Compound & Symmetry & System & Method & Remark & Result \\
\hline
pristine W(110) & - & reaction Hf(NEtMe)4 → C12H31HfN4* + H* (by C-H scission; Hf(NEtMe)4 = tetrakis(ethylmethylamido)hafnium) at a full inhibitor layer of 3-hexyne (bound by hexyne → C6H9* + ½ H2; 3.4 per nm²), less one molecule per cell,, 1.48 nm² cell & r²SCAN+rVV10 & - & reacting C-H distance at the transition state 1.52 Å; reacting H-W distance at the transition state 1.92 Å; reacting C-W distance at the transition state 2.50 Å \\
complex of added hydrogen and a trivalent silicon center (back-bonded to three C) near the interface in SiO$_{2}$-covered 4H-SiC(1$\bar{1}$00) & - & 0.4 Å into the 4H-SiC from interface 2 & HISS & one site in one model; a lower structure may be missing; the same calculation in HSE06 missed its lab check & binding energy (positive if bound) relative to a free H atom (Fermi level at mid-gap of 4H-SiC) 2.94 eV; binding energy (positive if bound) relative to a free H atom (Fermi level at the CBM of 4H-SiC) 3.57 eV \\
one In interstitial in carbon-doped oxide (SiCOH) with a methyl-to-Si ratio of 1/3 & - & charge +1, Fermi level at mid-gap, mean over cells' lowest sites & HSE06 on r²SCAN geometries & not checked against measurements; the glass is a bond-switching model & solution energy (against a free In atom) -1.65 eV \\
LaAl$_{2}$ & Fd$\bar{3}$m, cubic & aluminum vacancy defect & r²SCAN & - & relaxation volume (192-site supercell) -3.7 Å³; distance from the vacant site to the nearest Al atom 2.91 Å \\
an adlayer of MoCp on Si-terminated Mo3Si(110) & - & 2.03 nm² cell & optB88-vdW//rev-vdW-DF2 & not checked against measurements; lies above a mixture of thinner and denser layers in rev-vdW-DF2 & mean formation energy per adsorbate (2.5 per nm², against Mo(s), CH4(g) and H2(g)) 4.50 eV \\
*CH$_{3}$CCHCCH → *CH$_{2}$CCHCCH + *H on the Co/Si-terminated CoSi(100) facet & - & - & r²SCAN+rVV10//rev-vdW-DF2 & the same calculation in rev-vdW-DF2 missed its lab check; the slab's lower magnetic state isn't used & activation barrier from the adsorbed reactant 0.93 eV \\
pair of neutral Be and Hg atoms in vacuum & - & lowest electronic state found, relative to the separate atoms & scalar-relativistic r²SCAN & not checked against measurements & interaction energy (0.45 Å apart) 722.0 eV; interaction energy (0.5 Å apart) 533.6 eV; interaction energy (0.6 Å apart) 310.1 eV; interaction energy (0.7 Å apart) 190.0 eV; interaction energy (0.8 Å apart) 117.9 eV; interaction energy (0.9 Å apart) 73.92 eV \\
gaseous CrBr4⁺ & - & doublet, cation of: chromium tetrabromide & ωB97M-V//ωB97X-D3(BJ) & a ground state's spin is unsure & electronic energy of the quartet relative to the doublet 0.04 eV \\